Ru2GdSi (space group Cmcm) by r2SCAN → enthalpy of formation -0.64 eV atom⁻¹
Sn6Mn6Sc (space group P6/mmm) by r2SCAN → enthalpy of formation -0.15 eV atom⁻¹
V24Bi7SbO72 (space group C2) by r2SCAN → enthalpy of formation -2.26 eV atom⁻¹
LaRb3Sb2O6 (space group P-3m1) by HSE06 → enthalpy of formation -1.98 eV atom⁻¹
Fe4MnTi (space group F-43m) by r2SCAN → enthalpy of formation -0.12 eV atom⁻¹
Pd13Ge2 (space group P-1) by r2SCAN → enthalpy of formation -0.22 eV atom⁻¹
RuScP (space group P-62m) by r2SCAN → enthalpy of formation -1.29 eV atom⁻¹
RuBi8Sb3S16Br4 (space group C2/m) by r²SCAN+rVV10 → enthalpy of formation -0.46 eV atom⁻¹
NaTlBi (space group C2/m) by r²SCAN+rVV10 → enthalpy of formation -0.24 eV atom⁻¹
Sb3TeSe6 (space group P2_1/m) by r²SCAN+rVV10 → enthalpy of formation -0.14 eV atom⁻¹
Y3O (space group R-3c) by r2SCAN → enthalpy of formation -1.51 eV atom⁻¹
LiKTe (space group P4/nmm) by HSE06+D3 → enthalpy of formation -1.27 eV atom⁻¹
LiCdInSe3 (space group P21) by r²SCAN+rVV10 → enthalpy of formation -0.93 eV atom⁻¹
CuLaBaSe3 (space group Pnma) by r²SCAN+rVV10 → enthalpy of formation -1.88 eV atom⁻¹
TiZr3O8 (space group P-1) by HSE06 → enthalpy of formation -3.47 eV atom⁻¹
Pu2Hg3Bi3 (space group P-4m2) by r2SCAN → enthalpy of formation -0.35 eV atom⁻¹